TiV3CN3 in Pm-3m by HSE06 => calculated energy band gap 0.00 eV
GaIn2Na3O6 in P-31m, #162, ε_[0001] = -1%, uniaxial by evGW0@r²SCAN => calculated minimum direct band gap 4.412 eV
CoGe4Ir3La4 in I-42m, #121 by HSE06 => volume per atom 22.0 Å^3/atom
ordered Sn0.25Ge0.75Te in P3m1, #156 by r²SCAN+rVV10 => volume per atom 32.1 Å^3/atom
LiZrIrSn in F-43m by r²SCAN+D3(BJ) => calculated minimum direct band gap 2.246 eV
Be2ZnCdS4 in Pc by SevenNet-0 (machine-learned potential) => lowest Γ-point phonon frequency excluding acoustic modes (imaginary reported as negative) 64.48 cm⁻¹
ordered In0.5Ga0.5S in Pmn2_1, #31, -2.4% [010] uniaxial strain, lateral dimensions fixed by HSE06+BSE => refractive index at 589 nm including excitonic effects 3.253
BaSrNF in R3m by EV93 => average electron effective mass 0.83 mₑ